| Crystal | System | Method | Remark | s-projected atomic spin population (PAW sphere) [electrons] | on-site p spin magnetisation within the PAW radius [electrons] |
|---|---|---|---|---|---|
| InGaZnO4 quenched into the amorphous state at 3 K ps⁻¹ | O atom (neighbours Ga at 1.86 Å (which has 3 O), In at 2.12 Å (6 O), In at 2.16 Å (6 O), In at 2.37 Å (6 O); 2.91 Å from the defect) at an O vacancy (charge +1; the missing O was bonded to 1 In, 1 Ga and 2 Zn; nearest metals Ga at 1.9 Å, Zn at 2.0 Å, Zn at 2.3 Å, In at 2.5 Å and Zn at 3.0 Å) | LAK on r2SCAN geometries | a learned potential made the glass; this form is never the stable one in HSE06 | 0.005 | 0.054 |